Calculated properties

tetragonal ordered Al₀.₂₅In₀.₅Ga₀.₂₅As in P4̄2m, no. 111; r²SCAN; average volume per atom: 25.5 Å^3/atom
monoclinic NaFeSn₂O₆ in C2/c, no. 15, +0.8% biaxial strain in the (001) plane; r²SCAN (remark: not the ground state); cell parameter a: 11.61 Å; unit cell dimension b: 9.057 Å; lattice parameter c: 5.738 Å; ρ: 4.912 g/cm³; mean nearest-neighbour distance: 2.023 Å; minimum first-shell coordination distance d_min of Fe: 2.016 Å
CdI₂, sheet, +1% biaxial strain in its plane; r²SCAN; VBM depth below vacuum: 6.77 eV
orthorhombic Hf₃SnO₈ in Pmm2, no. 25; PBE; ρ: 9.455 g/cm³; mean nearest-neighbour distance: 2.048 Å; cell parameter a: 3.572 Å; unit cell dimension b: 7.239 Å; lattice parameter c: 5.313 Å; ⟨d⟩ from the Sn site to its 4 NNs: 2.056 Å
cubic TiPtSi in F4̄3m, no. 216; HSE06; computed minimum direct band gap: 2.711 eV
cubic Co₂P in Fm3̄m, no. 225; PET-OMat-S (machine-learned potential); speed of sound (longitudinal, polycrystalline): 7.154 km/s; isotropic aggregate VS: 3.946 km/s; Debye temperature from elastic constants: 581.4 K
cubic GeSnO₃ in Pm3̄m, no. 221; rSCAN; lowest optical phonon frequency at Γ (imaginary shown as negative): -248.9 cm⁻¹
tetragonal LiAg₂Sn in P4/mmm, no. 123; LDA (remark: doubtful: it includes the strain energy of another functional's geometry); energy relative to the ordered Fm3̄m structure: 37.69 meV atom⁻¹
ZrWS2 in Pmm2; GFN1-xTB (tight binding) (remark: doubtful: it relaxed to a cell whose proportions differ from the given one's by over 8%); electronic DOS in a window of about ±0.2 eV centered on the Fermi energy: 0.829 states/eV per atom; mean Fermi velocity ⟨vF⟩: 2.160 10⁵ m/s
Ni2GeO4 in Fd-3m; r²SCAN; average volume per atom: 9.9 Å^3/atom
orthorhombic PdNiGeSi in Pmn2₁, no. 31, +1.5% biaxial strain in the (001) plane; TPSS; average volume per atom: 14.3 Å^3/atom
tetragonal PbGa in I4̄m2, no. 119; SCAN; average volume per atom: 25.2 Å^3/atom
orthorhombic MnFeCo₂Ni₄ in Pmm2, no. 25; MEAM (force field); Hill shear modulus: 78.35 GPa; VRH-averaged elastic modulus E: 207.1 GPa
monoclinic Ta₃Ru₃P₂ in Pm, no. 6; PBEsol; average Ta-site bond length (first coordination sphere): 2.860 Å
tetragonal LaY₃Mn₄Si₄ in P4mm, no. 99; PBE; cell parameter a: 3.928 Å; lattice parameter c: 14.87 Å
orthorhombic PdPtS₂ in Pmm2, no. 25; PBEsol; cell parameter a: 3.474 Å; unit cell dimension b: 6.084 Å; lattice parameter c: 6.941 Å; ρ: 8.277 g/cm³; mean nearest-neighbour distance: 2.305 Å